| Formula | Symmetry | Method | Remark | Result |
|---|---|---|---|---|
| TaSe3(001) (P2_1/m)/MoS2(0001) (P6_3/mmc) junction | - | r2SCAN+rVV10 | this method failed a lab check: work of separation | interface separation energy 0.269 J/m2 |
| AgAlO2(11-20) (P6_3/mmc)/BiTaO4(100) (Pnna) junction | - | r2SCAN+rVV10 | - | closest atomic contact across the interface 1.84 Å |
| KGa3(110) (I-4m2)/InP(111)A (F-43m) junction, coincidence cell 2 | - | r2SCAN+rVV10 | - | interface separation energy 1.23 J/m2; closest atomic contact across the interface 2.43 Å; potential step due to the interface dipole -1.94 eV |
| HfSi(001) (Pnma)/ZrGe(001) (Pnma) junction | - | r2SCAN+rVV10 | - | interface separation energy 3.78 J/m2; closest atomic contact across the interface 2.59 Å; Φ(HfSi) − Φ(ZrGe) -0.0253 eV |
| PtTe(0001) (R-3m)/RhSi(100) (P2_13) junction | - | r2SCAN+rVV10 | - | interface separation energy 1.15 J/m2; closest atomic contact across the interface 2.58 Å; Φ(PtTe) − Φ(RhSi) 0.109 eV |
| TaS2(0001) (P6_3/mmc)/SnWO4(010) (Pnna) junction | - | r2SCAN+rVV10 | - | closest atomic contact across the interface 3.08 Å; potential step due to the interface dipole 0.942 eV |
| Sr0.5Ca0.5SnO3/SrZrO3 interface, strained to NdScO3 (001) | - | a dielectric-dependent hybrid with spin–orbit coupling | this method failed a lab check: barrier for electrons | ΔEc (SrZrO3 relative to Sr0.5Ca0.5SnO3) 1.51 eV |
| I-42d AgAlTe2(110) on P63/mmc SrAgP(10-14), fit 2 | - | r2SCAN+rVV10 with HSE06 band edges | - | ΔEv (AgAlTe2 relative to SrAgP) -0.714 eV; ΔEc (AgAlTe2 relative to SrAgP) 0.306 eV |
| Fe3Tc/a-ZrO2 gate stack | - | DFT-r2SCAN | a learned potential made the glass | vacuum work function of the electrode cleaved from the insulator 4.13 eV; work per unit area to separate the interface without relaxation 2.34 J/m2 |
| TiMnFe4 | F-43m | DFT-r2SCAN | - | atomic volume 13 Å3/atom |
| HfY on amorphous Al2O3 | - | r2SCAN with HSE06 band edges | a learned potential made the glass; doubtful | Schottky barrier height for holes 4.95 eV |
| InSb(110) (F-43m) deposited on AlInAs2(112) (P-4m2) [zincblende (110)] | - | r2SCAN+rVV10 with HSE06 band edges | - | ΔEv (InSb relative to AlInAs2) 0.420 eV |